1. the gas-phase dissociative ionization e⁻ + RhHCl2 → RhHCl⁺ (rearranged) + Cl + 2 e⁻: B2GP-PLYP-D3(BJ)//ωB97X-D3(BJ) (remark: not checked against measurements; a ground state's spin is unsure) minimum energy thermochemically required for the reaction at 0 K 10.81 eV
2. an extra Ba atom in amorphous SiO2, Fermi level at mid-gap: PBEsol on r²SCAN geometries (remark: not checked against measurements; a learned potential made the glass) stable charge state q 2 e
3. Cl–Si(100)(2×1) with one Si–Cl bond per dimer atom, C atom (in C4H10Ga; bonded to 3 H and C; one of 2 alike) of reacted GaEt3 (split into C4H10ClGa (with Cl from the slab, with no bond to the surface) and C2H5 (on Si)), adsorption density 0.85 nm⁻²: r²SCAN ΔSCF on r²SCAN+rVV10 geometries (remark: its lab check passed, but had no case like this; other products may be lower) C 1s XPS binding energy referred to the vacuum level of the surface before adsorption and calibrated to a single measured peak 289.52 eV
4. reaction 2 CoCp2(g) + 9 AlH3(N(CH3)3)(g) → Co2Al9(s) + 9 N(CH3)3(g) + 10 C2H4(g) + 7/2 H2(g): ωB97M-V with measured sublimation enthalpies and rev-vdW-DF2's formation energy of the solid (remark: this method missed its lab check) reaction enthalpy at 298 K -3.89 eV
5. GeH4 adsorbed on amorphous SiO2 functionalized with Si-CH3 groups at 4.1 per nm², undissociated, 0.69 molecules/nm²: r²SCAN+rVV10 (remark: one small patch, and a learned potential made the glass) slab deformation energy 0.00 eV, distortion energy of the adsorbate, E_dist,ads 0.00 eV, interaction energy (E_int) of the distorted fragments, adsorbate and surface -0.29 eV, ΔE_c,nl on adsorption (nonlocal dispersion term) -0.21 eV, change in zero-point energy upon adsorption 0.03 eV, highest normal-mode wavenumber of the adsorbate in the harmonic approximation 2187 cm-1
6. gas-phase reaction between HfI4 and SiCl2 yielding the insertion product Hf(SiCl2I)I3: collision-limit rate theory on ωB97M-V//ωB97X-D3(BJ) (remark: this method missed its lab check on rates; no saddle was found, and the real rate may be far lower; may be far slower at low pressure; the bond is only partly broken in the product) log10 P_rxn per collision (upper limit, 200 °C, high-P limit) -0.2, log10 P_rxn per collision (upper limit, 300 °C, high-P limit) -0.6, log10 P_rxn per collision (upper limit, 400 °C, high-P limit) -1.2
7. two-atom system of uncharged S and Br in free space, classical trajectories on the repulsive branch of the lowest potential curve found, at the stated c.m. energy: scalar-relativistic ωB97M-V (remark: not checked against measurements) diffusion cross section at 100 eV 3.82 Å², diffusion cross section at 300 eV 2.23 Å², diffusion cross section at 1000 eV 1.08 Å², diffusion cross section at 3000 eV 0.512 Å²
8. NaAuGe (Imm2, #44), r2SCAN-relaxed structure, a < b < c: r²SCAN + Boltzmann transport with a constant mean free path (remark: not checked against measurements) transverse ordinary magnetoresistance Δρ/ρ_0 (three-axis mean, B × mean free path = 100 T·nm) 0.70 %, transverse ordinary magnetoresistance Δρ/ρ_0 (three-axis mean, B × mean free path = 1000 T·nm) 28 %, orbital magnetoresistance with field parallel to current (average of three axes, B times mean free path = 100 T nm) 0.44 %, orbital magnetoresistance with field parallel to current (average of three axes, B times mean free path = 1000 T nm) 16 %
9. the aqueous conversion of [Fe(H2NSO3)(H2O)5]²⁺ (octahedral, sextet, ligand bound by 1 sulfuryl O) to [Fe(H2NSO3)(H2O)5]²⁺ (octahedral, sextet, ligand bound by 1 amide N), ligand, in any protonation state: sulfamate: PBE0-D3(BJ)/SMD//B3LYP-D4 with no outer waters (remark: not checked against measurements) standard Gibbs free energy change at 25 °C 20.1 kJ/mol
10. MoIr3 (P63/mmc), r2SCAN structure: HSE ballistic-limit conductance per cross-sectional area, current crossing the (0001) plane 0.746 ×10¹⁵ S/m², ballistic-limit conductance per cross-sectional area, current crossing the (10-10) plane 0.734 ×10¹⁵ S/m², ballistic-limit conductance per cross-sectional area, current crossing the (11-20) plane 0.729 ×10¹⁵ S/m², ballistic-limit conductance per cross-sectional area, current crossing the (10-11) plane 0.824 ×10¹⁵ S/m²
11. organosilicate glass (SiCOH) with CH2 as a quarter of its bridges (modelled as Si32C16O48H32), reaction Si-O + H2 → Si-H + H-O of one molecule with one Si-O bond, at one 1.62 Å bond picked for a low product, with the attacked Si bonded to 4 O, and the leaving O to 2 Si at an angle of 162° to the bond: r²SCAN+rVV10 (remark: barely checked against measurements; the glass is a bond-switching model; probably about 0.2 eV too low, to judge by coupled cluster on molecules) relative TS energy ΔE_TS (w.r.t. the gas-phase reactant and guest-free glass) 2.36 eV, transition-state energy above the molecule's lowest state beside the bond 2.45 eV
12. Ta-substituted InGaZnO4 (R3m, 11.1% of the In sublattice, 1.4×10²¹ cm⁻³), non-SOC calculation, crystal with distinct Ga and Zn layers, ordered array of charge-neutral dopants, undoped lattice constants from r2SCAN: HSE06 on r²SCAN geometries (remark: this method missed its lab check) calculated doping-induced band gap change between the host-like band edges -0.238 eV
13. adsorbate-free Cu(111) against model SiOCH (methylated a-SiO2, 2.8 Si-bound CH3 and 1.4 OH per square nanometre), initial uptake of bis(ethylcyclopentadienyl)ruthenium after the inhibitor aniline (100 Pa; a full layer wherever it stays), p_precursor = 10 Pa: transition-state theory on r²SCAN+rVV10 (no better than guessing on published processes) (remark: this method missed its lab check on sticking probabilities; first steps on ideal surfaces, not a film's selectivity; one patch of a glass that a learned potential made; the slab may have a lower form; this approach missed its lab check on selectivity; uptake on Cu(111) is rough; uptake on SiOCH is rough) lg of the substrate-to-substrate uptake rate ratio, Cu(111) divided by SiOCH, T = 350 °C 12.6
14. elementary step SiI2N(CH3)2* → N(CH3)2* + SiI2* over the Si termination of hexagonal MoSi2(10-11): harmonic transition-state theory on rev-vdW-DF2 (remark: this method missed its lab check on barriers; the barrier may be too low, as DFT didn't follow the whole path) log10 k_f(200 °C) in s⁻¹ 9.5, log10 k_f(300 °C) in s⁻¹ 10.1, log10 k_f(400 °C) in s⁻¹ 10.6
15. wurtzite AlN (P63mc), C on N's site, charge -1, atom: Al with 1 C at 1.89 Å and 3 N at 1.91 to 1.92 Å, 1.9 Å from the defect: HSE06 ΔSCF on r²SCAN geometries (remark: such values missed their lab check, which had only other elements) ΔE_B(Al 2p) relative to the perfect crystal -1.30 eV
16. amorphous Ga-Zn-O with Ga:Zn = 1:1, O atom (bonded to 1 Ga and 3 Zn; to 1 Ga and 2 Zn without the defect; 2.30 Å from the defect) at an O vacancy (charge +2; the missing O was bonded to 1 Ga and 3 Zn; nearest metals Ga at 2.1 Å, Zn at 2.2 Å, Zn at 2.2 Å, Zn at 2.2 Å and Ga at 3.0 Å): r²SCAN (remark: not checked against measurements; a learned potential made the glass; includes a lasting rearrangement of the glass; without the cell's charged background, about 0.2 eV higher per unit of positive charge; with the core hole its sign may differ) initial-state contribution to the O 1s binding energy shift from the average over O atoms in the defect-free film 0.29 eV, defect-induced initial-state shift in the O 1s binding energy of the same atom 0.56 eV